Calculated properties

According to scalar-relativistic MP2, an isolated pair of neutral Mo and La atoms (lowest electronic state found, relative to the separate atoms) (remark: not checked against measurements; far from CCSD(T), as second order isn't enough) has a pair potential V(r) at r = 1.6 Å of 11.59 eV, a pair potential V(r) at r = 1.8 Å of 0.436 eV and a pair potential V(r) at r = 2 Å of -3.299 eV.

According to scalar-relativistic ωB97M-V, a neutral Ga atom interacting with a neutral Y atom in vacuum (lowest-lying state found, measured from the free-atom dissociation limit) (remark: not checked against measurements) has a pair potential V(r) at r = 2.2 Å of 0.623 eV and a pair potential V(r) at r = 2.4 Å of -0.540 eV.

According to scalar-relativistic Hartree-Fock, a neutral P atom interacting with a neutral Tc atom in vacuum (lowest-lying state found, measured from the free-atom dissociation limit) (remark: not checked against measurements) has a pair potential V(r) at r = 1.1 Å of 70.18 eV, a pair potential V(r) at r = 1.2 Å of 45.31 eV, a pair potential V(r) at r = 1.3 Å of 28.98 eV, a pair potential V(r) at r = 1.4 Å of 18.50 eV, a pair potential V(r) at r = 1.5 Å of 11.67 eV and a pair potential V(r) at r = 1.6 Å of 7.286 eV.

At the scalar-relativistic Hartree-Fock level, a neutral Ge atom interacting with a neutral Lu atom in vacuum (lowest-lying state found, measured from the free-atom dissociation limit) (remark: not checked against measurements) shows a pair potential V(r) at r = 1.4 Å of 31.96 eV, a pair potential V(r) at r = 1.5 Å of 21.35 eV, a pair potential V(r) at r = 1.6 Å of 14.35 eV, a pair potential V(r) at r = 1.8 Å of 6.452 eV, a pair potential V(r) at r = 2 Å of 2.735 eV and a pair potential V(r) at r = 2.2 Å of 0.138 eV.

At the scalar-relativistic PBE0 level, an isolated pair of neutral Y and Pd atoms (lowest electronic state found, relative to the separate atoms) (remark: not checked against measurements) shows a pair potential V(r) at r = 2.2 Å of -2.793 eV.

At the scalar-relativistic r2SCAN level, a neutral Se atom interacting with a neutral Nb atom in vacuum (lowest-lying state found, measured from the free-atom dissociation limit) (remark: not checked against measurements) shows a pair potential V(r) at r = 0.3 Å of 8803.4 eV, a pair potential V(r) at r = 0.35 Å of 5904.9 eV, a pair potential V(r) at r = 0.4 Å of 4094.6 eV, a pair potential V(r) at r = 0.45 Å of 2961.6 eV, a pair potential V(r) at r = 0.5 Å of 2174.1 eV and a pair potential V(r) at r = 0.6 Å of 1150.7 eV.

At the scalar-relativistic CCSD(T) level, a neutral Ge atom interacting with a neutral Ta atom in vacuum (lowest-lying state found, measured from the free-atom dissociation limit) (remark: not checked against measurements; lacks spin-orbit coupling, which matters here) shows a pair potential V(r) at r = 1.6 Å of 10.59 eV, a pair potential V(r) at r = 1.8 Å of 2.136 eV, a pair potential V(r) at r = 2 Å of -1.444 eV and a pair potential V(r) at r = 2.2 Å of -2.653 eV.

At the scalar-relativistic MP2 level, a neutral Fe atom interacting with a neutral Tc atom in vacuum (lowest-lying state found, measured from the free-atom dissociation limit) (remark: not checked against measurements; less sure, as one determinant describes the pair poorly; far from CCSD(T), as second order isn't enough) shows a pair potential V(r) at r = 1.5 Å of -1.604 eV and a pair potential V(r) at r = 1.8 Å of -12.21 eV.

At the scalar-relativistic PBE0 level, a neutral H atom interacting with a neutral Mg atom in vacuum (lowest-lying state found, measured from the free-atom dissociation limit) (remark: not checked against measurements) shows a pair potential V(r) at r = 0.25 Å of 199.6 eV, a pair potential V(r) at r = 0.3 Å of 134.9 eV, a pair potential V(r) at r = 0.35 Å of 95.95 eV, a pair potential V(r) at r = 0.4 Å of 71.33 eV, a pair potential V(r) at r = 0.45 Å of 55.05 eV and a pair potential V(r) at r = 0.5 Å of 43.74 eV.

According to scalar-relativistic PBE0, a neutral Fe atom interacting with a neutral I atom in vacuum (lowest-lying state found, measured from the free-atom dissociation limit) (remark: not checked against measurements) has a pair potential V(r) at r = 0.7 Å of 654.3 eV, a pair potential V(r) at r = 0.8 Å of 404.7 eV, a pair potential V(r) at r = 0.9 Å of 257.4 eV, a pair potential V(r) at r = 1 Å of 163.0 eV, a pair potential V(r) at r = 1.1 Å of 103.5 eV and a pair potential V(r) at r = 1.2 Å of 67.52 eV.

At the scalar-relativistic Hartree-Fock level, a neutral B atom interacting with a neutral Ba atom in vacuum (lowest-lying state found, measured from the free-atom dissociation limit) (remark: not checked against measurements) shows a pair potential V(r) at r = 1 Å of 67.46 eV, a pair potential V(r) at r = 1.1 Å of 45.25 eV, a pair potential V(r) at r = 1.2 Å of 30.28 eV, a pair potential V(r) at r = 1.3 Å of 20.46 eV, a pair potential V(r) at r = 1.4 Å of 14.00 eV and a pair potential V(r) at r = 1.5 Å of 9.763 eV.

According to scalar-relativistic CCSD(T), a neutral S atom interacting with a neutral Kr atom in vacuum (lowest-lying state found, measured from the free-atom dissociation limit) (remark: not checked against measurements) has a pair potential V(r) at r = 0.9 Å of 175.5 eV, a pair potential V(r) at r = 1 Å of 118.1 eV, a pair potential V(r) at r = 1.1 Å of 78.50 eV, a pair potential V(r) at r = 1.2 Å of 51.54 eV, a pair potential V(r) at r = 1.3 Å of 33.61 eV and a pair potential V(r) at r = 1.4 Å of 21.83 eV.

At the scalar-relativistic Hartree-Fock level, a neutral Ne atom interacting with a neutral Rh atom in vacuum (lowest-lying state found, measured from the free-atom dissociation limit) (remark: not checked against measurements) shows a pair potential V(r) at r = 1.1 Å of 47.80 eV, a pair potential V(r) at r = 1.2 Å of 31.20 eV, a pair potential V(r) at r = 1.3 Å of 20.40 eV, a pair potential V(r) at r = 1.4 Å of 13.43 eV, a pair potential V(r) at r = 1.5 Å of 8.968 eV and a pair potential V(r) at r = 1.6 Å of 6.004 eV.

At the scalar-relativistic CCSD(T) level, a neutral Ar atom interacting with a neutral Tc atom in vacuum (lowest-lying state found, measured from the free-atom dissociation limit) (remark: not checked against measurements) shows a pair potential V(r) at r = 1.3 Å of 35.52 eV, a pair potential V(r) at r = 1.4 Å of 24.19 eV, a pair potential V(r) at r = 1.5 Å of 16.57 eV, a pair potential V(r) at r = 1.6 Å of 11.42 eV, a pair potential V(r) at r = 1.8 Å of 5.706 eV and a pair potential V(r) at r = 2 Å of 2.965 eV.

At the scalar-relativistic r2SCAN level, a neutral Mo atom interacting with a neutral Hf atom in vacuum (lowest-lying state found, measured from the free-atom dissociation limit) (remark: not checked against measurements; lacks spin-orbit coupling, which matters here) shows a pair potential V(r) at r = 1.8 Å of 0.183 eV, a pair potential V(r) at r = 2 Å of -2.086 eV and a pair potential V(r) at r = 2.2 Å of -2.392 eV.

At the scalar-relativistic MP2 level, a neutral Ni atom interacting with a neutral Pb atom in vacuum (lowest-lying state found, measured from the free-atom dissociation limit) (remark: not checked against measurements) shows a pair potential V(r) at r = 0.8 Å of 492.0 eV and a pair potential V(r) at r = 0.9 Å of 304.0 eV.

According to scalar-relativistic CCSD(T), an isolated pair of neutral H and Ca atoms (lowest electronic state found, relative to the separate atoms) (remark: not checked against measurements) has a pair potential V(r) at r = 0.25 Å of 352.0 eV, a pair potential V(r) at r = 0.3 Å of 248.4 eV, a pair potential V(r) at r = 0.35 Å of 179.0 eV, a pair potential V(r) at r = 0.4 Å of 130.8 eV, a pair potential V(r) at r = 0.45 Å of 96.87 eV and a pair potential V(r) at r = 0.5 Å of 72.73 eV.

According to scalar-relativistic MP2, an isolated pair of neutral Si and K atoms (lowest electronic state found, relative to the separate atoms) (remark: not checked against measurements) has a pair potential V(r) at r = 1.6 Å of 8.458 eV, a pair potential V(r) at r = 1.8 Å of 4.465 eV, a pair potential V(r) at r = 2 Å of 2.348 eV, a pair potential V(r) at r = 2.2 Å of 0.557 eV, a pair potential V(r) at r = 2.4 Å of -0.570 eV and a pair potential V(r) at r = 2.6 Å of -1.186 eV.

According to scalar-relativistic PBE0, a neutral Lu atom interacting with a neutral Bi atom in vacuum (lowest-lying state found, measured from the free-atom dissociation limit) (remark: not checked against measurements; lacks spin-orbit coupling, which matters here) has a pair potential V(r) at r = 2 Å of 4.221 eV, a pair potential V(r) at r = 2.2 Å of 0.300 eV, a pair potential V(r) at r = 2.4 Å of -1.403 eV and a pair potential V(r) at r = 2.6 Å of -1.911 eV.

At the scalar-relativistic CCSD(T) level, an isolated pair of neutral N and Si atoms (lowest electronic state found, relative to the separate atoms) (remark: not checked against measurements) shows a pair potential V(r) at r = 0.9 Å of 38.21 eV, a pair potential V(r) at r = 1 Å of 20.33 eV, a pair potential V(r) at r = 1.1 Å of 9.074 eV, a pair potential V(r) at r = 1.2 Å of 2.322 eV, a pair potential V(r) at r = 1.3 Å of -1.502 eV and a pair potential V(r) at r = 1.4 Å of -3.471 eV.

According to scalar-relativistic CCSD(T), an isolated pair of neutral Kr and Au atoms (lowest electronic state found, relative to the separate atoms) (remark: not checked against measurements) has a pair potential V(r) at r = 1.8 Å of 7.687 eV, a pair potential V(r) at r = 2 Å of 3.256 eV, a pair potential V(r) at r = 2.2 Å of 1.396 eV, a pair potential V(r) at r = 2.4 Å of 0.621 eV, a pair potential V(r) at r = 2.6 Å of 0.285 eV and a pair potential V(r) at r = 2.8 Å of 0.125 eV.

According to scalar-relativistic Hartree-Fock, an isolated pair of neutral As and Ru atoms (lowest electronic state found, relative to the separate atoms) (remark: not checked against measurements) has a pair potential V(r) at r = 0.7 Å of 671.7 eV, a pair potential V(r) at r = 0.8 Å of 412.9 eV, a pair potential V(r) at r = 0.9 Å of 261.7 eV, a pair potential V(r) at r = 1 Å of 167.7 eV, a pair potential V(r) at r = 1.1 Å of 108.1 eV and a pair potential V(r) at r = 1.2 Å of 68.77 eV.

According to scalar-relativistic PBE0, a neutral Na atom interacting with a neutral K atom in vacuum (lowest-lying state found, measured from the free-atom dissociation limit) (remark: not checked against measurements) has a pair potential V(r) at r = 1.5 Å of 10.03 eV, a pair potential V(r) at r = 1.6 Å of 6.988 eV, a pair potential V(r) at r = 1.8 Å of 3.510 eV, a pair potential V(r) at r = 2 Å of 1.828 eV, a pair potential V(r) at r = 2.2 Å of 0.920 eV and a pair potential V(r) at r = 2.4 Å of 0.359 eV.

At the scalar-relativistic r2SCAN level, a neutral Mg atom interacting with a neutral Cr atom in vacuum (lowest-lying state found, measured from the free-atom dissociation limit) (remark: not checked against measurements) shows a pair potential V(r) at r = 1 Å of 64.13 eV, a pair potential V(r) at r = 1.1 Å of 42.11 eV, a pair potential V(r) at r = 1.2 Å of 27.92 eV, a pair potential V(r) at r = 1.3 Å of 19.13 eV, a pair potential V(r) at r = 1.4 Å of 13.36 eV and a pair potential V(r) at r = 1.5 Å of 9.579 eV.